Calculations on the initial uptake of MoCl5 after the inhibitor iodoethane (100 Pa; a layer with a one-molecule gap in each cell wherever it stays) on clean W(110) vs. a-Si3N4, σ(NH2) = 4.3 nm⁻², σ(NH) = 4.3 nm⁻² (precursor supplied at 10 Pa) with transition-state theory on optB88-vdW//r²SCAN+rVV10 (no better than guessing on published processes) (remark: r2SCAN+rVV10 missed its lab check on sticking probabilities; first steps on ideal surfaces, not a film's selectivity; one patch of a glass that a learned potential made; the slab has a lower form; this approach missed its lab check on selectivity; uptake on Si3N4 may be too high; uptake on W(110) may be too high) yield a log10 of the uptake rate ratio of W(110) to Si3N4 at 250 °C of 0.0, a log10 of the uptake rate ratio of W(110) to Si3N4 at 400 °C of 0.0 and a log10 of the uptake rate ratio of W(110) to Si3N4 at 550 °C of 0.4.